First-principles data

Q: What does DD-RSH-CAM give for Ba2MgCdZn2Se6 (C2/m, no. 12) (+1.6% biaxial (010) strain at constant perpendicular cell length)?
A: The calculated electronic band gap is 3.24 eV.

Task: estimate the vdW-DF-C09 result for Mg2LuAg (F-43m, no. 216) (cell parameters taken from Mg2LaAg).
Answer: calculated electronic band gap 0.00 eV

Q: What does HSE06 give for PtAgCu2 (I4/mmm, no. 139)?
A: The calculated electronic band gap is 0.00 eV.

Q: What does DD-RSH-CAM give for rhombohedral Ba2BiSbO6 ((0001)-plane biaxial strain: -2%)?
A: The calculated electronic band gap is 3.67 eV.

Q: What does r²SCAN+rVV10 give for SrAg2GaGe (Imm2, no. 44)?
A: The calculated electronic band gap is 0.00 eV.

Task: estimate the HSE06 result for La3CoSn (Pm-3m) (+1.6% biaxial strain in the (111) plane, other dimensions held).
Answer: calculated electronic band gap 0.00 eV

Task: estimate the MS-PBEl result for SrGaAlS4 (P4/nbm, no. 125).
Answer: calculated electronic band gap 3.06 eV

Q: What does r²SCAN give for Sr4As2N (I4/mmm, no. 139) (cell parameters taken from Sr4Au2N)?
A: The calculated electronic band gap is 0.00 eV.

Q: What does PBEsol+D3(BJ) give for ordered SrS0.25Se0.75 (Cmmm, no. 65)?
A: The calculated electronic band gap is 2.17 eV.

Task: estimate the HSE06 result for TaPd2 (Immm, no. 71) ((001)-plane biaxial strain: +2.4%).
Answer: calculated electronic band gap 0.00 eV

Q: What does HISS give for La2CoCuC (P4/mmm, no. 123)?
A: The calculated electronic band gap is 0.00 eV.

Q: What does HSE06+D3 give for AuC2N3 (Cmcm, no. 63)?
A: The calculated electronic band gap is 3.65 eV.